DFT results

At the r2SCAN+rVV10 level, R-3m KTbS2(0001) on P-3m1 MgCl2(0001), fit 2 shows a work of separation of 0.132 J/m², a shortest distance across of 3.14 Å and an interface dipole of -0.206 eV.

At the r2SCAN+rVV10 level, the Ir$_{2}$Si(001)/V$_{2}$GaC(0001) interface shows a work of separation of 5.20 J/m², a shortest distance across of 2.35 Å and a contact potential of 0.141 eV.

According to r2SCAN+rVV10, the CuAu$_{3}$(111)/BiGaO$_{3}$(010) interface (remark: this method failed a lab check: work of separation) has a work of separation of 0.421 J/m².

At the r2SCAN+rVV10 level, the Cu$_{3}$Sn(001)/CdGeAs$_{2}$(110) interface (remark: this method failed a lab check: work of separation) shows a work of separation of 1.29 J/m².

At the r2SCAN+rVV10 level, the VTc(110)/NiSb$_{2}$(010) interface shows a work of separation of 2.57 J/m², a shortest distance across of 2.59 Å and a contact potential of 0.0394 eV.

At the r2SCAN+rVV10 level, the Sn(110)/cubic La(111) interface, fit 2 shows a work of separation of 2.34 J/m², a shortest distance across of 3.10 Å and a contact potential of 1.18 eV.

At the r2SCAN+rVV10 level, the Sr$_{3}$SiO(010)/MgS(100) interface shows a work of separation of 0.828 J/m², a shortest distance across of 1.93 Å and an interface dipole of -0.254 eV.

According to r2SCAN+rVV10, the TaN(10-10) [P-6m2]/TaRu(101) interface, fit 3 has a work of separation of 3.20 J/m², a shortest distance across of 2.03 Å and a contact potential of 0.831 eV.

According to r2SCAN+rVV10, the SrMg(110)/ZnWO$_{4}$(110) interface (remark: this method failed a lab check: work of separation) has a work of separation of 2.11 J/m².

At the r2SCAN+rVV10 level, Fm-3m LaSe(100) on P4/nmm CaHI(001) (remark: this method failed a lab check: work of separation) shows a work of separation of 0.303 J/m².

At the r2SCAN+rVV10 level, Fm-3m Pt(100) on Pm-3m YbIn(100), fit 3 shows a work of separation of 4.39 J/m², a shortest distance across of 2.86 Å and a contact potential of 3.00 eV.

At the r2SCAN+rVV10 level, P-4m2 InGaP2(001) [zincblende (100)] on Fm-3m Ar(100) shows a work of separation of 0.108 J/m², a shortest distance across of 3.64 Å and an interface dipole of 0.135 eV.